First-principles data

Within PBEsol (partly with r2SCAN force constants) + T-matrix and Boltzmann transport, H replacing O (HO) in rutile SnO₂ (P4₂/mnm) ([defect] = 1×10²⁰ cm⁻³, q = +1, ignoring scattering from mobile carriers) (remark: the same calculation in r2SCAN missed its lab check on dopants that give free carriers; the defect's scattering is probably a little low; rough, as a distortion around the defect is nearly unstable) is found to have a mean phonon scattering rate at 1.5 THz due solely to defect-induced IFC changes of 26 ns⁻¹, a mean phonon scattering rate at 2 THz due solely to defect-induced IFC changes of 110 ns⁻¹, a mean phonon scattering rate at 3 THz due solely to defect-induced IFC changes of 48 ns⁻¹, a mean phonon scattering rate at 4 THz due solely to defect-induced IFC changes of 43 ns⁻¹, a mean phonon scattering rate at 6 THz due solely to defect-induced IFC changes of 56 ns⁻¹ and a mean phonon scattering rate at 8 THz due solely to defect-induced IFC changes of 49 ns⁻¹.

Pt on Mg's site in MgO (Fm-3m) (neutral, 2 unpaired electrons, 1e20 defects/cm³) was studied in HSE06 (partly with r2SCAN force constants) + T-matrix and Boltzmann transport (remark: the same calculation in r2SCAN missed its lab check; leaves out scattering by the defect's spin or reorientation), where its mean phonon scattering rate at 2 THz due solely to defect-induced IFC changes equals 0.16 ns⁻¹, its mean phonon scattering rate at 3 THz due solely to defect-induced IFC changes equals 0.86 ns⁻¹, its mean phonon scattering rate at 4 THz due solely to defect-induced IFC changes equals 2.9 ns⁻¹, its mean phonon scattering rate at 6 THz due solely to defect-induced IFC changes equals 14 ns⁻¹, its mean phonon scattering rate at 8 THz due solely to defect-induced IFC changes equals 45 ns⁻¹ and its mean phonon scattering rate at 12 THz due solely to defect-induced IFC changes equals 120 ns⁻¹.

Ta replacing Si (TaSi) in 4H-SiC (P6₃mc) (polytype 4H, cubic (k) Si site, charge state +1, N_def = 1E20 cm^-3, carrier scattering of phonons omitted) was studied in r2SCAN + T-matrix and Boltzmann transport (remark: this method missed its lab check on dopants that give free carriers; the defect's scattering is probably a little low), where its mean phonon scattering rate at 2 THz due solely to defect-induced IFC changes equals 0.20 ns⁻¹, its mean phonon scattering rate at 3 THz due solely to defect-induced IFC changes equals 1.1 ns⁻¹, its mean phonon scattering rate at 4 THz due solely to defect-induced IFC changes equals 3.7 ns⁻¹, its mean phonon scattering rate at 6 THz due solely to defect-induced IFC changes equals 29 ns⁻¹, its mean phonon scattering rate at 8 THz due solely to defect-induced IFC changes equals 88 ns⁻¹ and its mean phonon scattering rate at 12 THz due solely to defect-induced IFC changes equals 31 ns⁻¹.

Within HSE06 (partly with r2SCAN force constants) + T-matrix and Boltzmann transport, a F interstitial (Fᵢ) in diamond (C) ([defect] = 1×10²⁰ cm⁻³, q = +1, ignoring scattering from mobile carriers) (remark: the same calculation in r2SCAN missed its lab check on dopants that give free carriers; from a small supercell, whose images affect the defect strongly; rough, as an atom is too loosely held to be harmonic) is found to have a mean phonon scattering rate at 4 THz due solely to defect-induced IFC changes of 0.34 ns⁻¹, a mean phonon scattering rate at 6 THz due solely to defect-induced IFC changes of 59 ns⁻¹, a mean phonon scattering rate at 8 THz due solely to defect-induced IFC changes of 25 ns⁻¹, a mean phonon scattering rate at 12 THz due solely to defect-induced IFC changes of 19 ns⁻¹, a mean phonon scattering rate at 16 THz due solely to defect-induced IFC changes of 70 ns⁻¹ and a mean phonon scattering rate at 24 THz due solely to defect-induced IFC changes of 87 ns⁻¹.

Within HSE06 (partly with r2SCAN force constants) + T-matrix and Boltzmann transport, B on Ga's site in beta-Ga2O3 (C2/m) (tetrahedral Ga site, neutral, B relaxed off the site, 1e20 defects/cm³) (remark: the same calculation in r2SCAN missed its lab check) is found to have a mean phonon scattering rate at 1.5 THz due solely to defect-induced IFC changes of 1.7 ns⁻¹, a mean phonon scattering rate at 2 THz due solely to defect-induced IFC changes of 5.7 ns⁻¹, a mean phonon scattering rate at 3 THz due solely to defect-induced IFC changes of 32 ns⁻¹, a mean phonon scattering rate at 4 THz due solely to defect-induced IFC changes of 66 ns⁻¹ and a mean phonon scattering rate at 6 THz due solely to defect-induced IFC changes of 78 ns⁻¹.

Within PBEsol (partly with r2SCAN force constants) + T-matrix and Boltzmann transport, Mg replacing Al (MgAl) in zincblende AlP (F4̄3m) ([defect] = 1×10²⁰ cm⁻³, q = -1, ignoring scattering from mobile carriers) (remark: the same calculation in r2SCAN missed its lab check on dopants that give free carriers; the defect's scattering is probably a little low) is found to have a mean phonon scattering rate at 1 THz due solely to defect-induced IFC changes of 0.067 ns⁻¹, a mean phonon scattering rate at 1.5 THz due solely to defect-induced IFC changes of 0.39 ns⁻¹, a mean phonon scattering rate at 2 THz due solely to defect-induced IFC changes of 1.9 ns⁻¹, a mean phonon scattering rate at 3 THz due solely to defect-induced IFC changes of 76 ns⁻¹, a mean phonon scattering rate at 4 THz due solely to defect-induced IFC changes of 63 ns⁻¹ and a mean phonon scattering rate at 6 THz due solely to defect-induced IFC changes of 36 ns⁻¹.

Al on In's site in zinc-blende InAs (F-43m) (neutral, 1e20 defects/cm³) was studied in HSE06 (partly with r2SCAN force constants) + T-matrix and Boltzmann transport (remark: the same calculation in r2SCAN missed its lab check), where its mean phonon scattering rate at 0.5 THz due solely to defect-induced IFC changes equals 0.0082 ns⁻¹, its mean phonon scattering rate at 1 THz due solely to defect-induced IFC changes equals 0.26 ns⁻¹, its mean phonon scattering rate at 1.5 THz due solely to defect-induced IFC changes equals 5.2 ns⁻¹ and its mean phonon scattering rate at 2 THz due solely to defect-induced IFC changes equals 27 ns⁻¹.

P on B's site in BN (F-43m) (charge +2, no free-carrier scattering, 1e20 defects/cm³) was studied in HSE06 (partly with r2SCAN force constants) + T-matrix and Boltzmann transport (remark: the same calculation in r2SCAN missed its lab check on dopants that give free carriers; the defect's scattering is probably a little low), where its mean phonon scattering rate at 3 THz due solely to defect-induced IFC changes equals 0.010 ns⁻¹, its mean phonon scattering rate at 4 THz due solely to defect-induced IFC changes equals 0.036 ns⁻¹, its mean phonon scattering rate at 6 THz due solely to defect-induced IFC changes equals 0.21 ns⁻¹, its mean phonon scattering rate at 8 THz due solely to defect-induced IFC changes equals 0.72 ns⁻¹, its mean phonon scattering rate at 12 THz due solely to defect-induced IFC changes equals 3.2 ns⁻¹ and its mean phonon scattering rate at 16 THz due solely to defect-induced IFC changes equals 14 ns⁻¹.